Computed values

Within r2SCAN+rVV10, the reaction O-H* + SiPh(OMe)3 → O-Si(OMe)3* + C6H6 (first ligand exchange) on α-cristobalite SiO2(101) with 4.9 single Si-OH groups per nm² (1.63 nm² cell) is found to have a TS distance between the H and C atoms that become bonded of 1.29 angstrom, a TS distance between the Si and O atoms that become bonded of 1.94 angstrom, a transition-state interatomic distance of the O–H bond broken in the reaction of 1.29 angstrom, a transition-state interatomic distance of the Si–C bond broken in the reaction of 2.03 angstrom and a lower bound on the magnitude of the imaginary frequency at the transition state of 836 cm-1.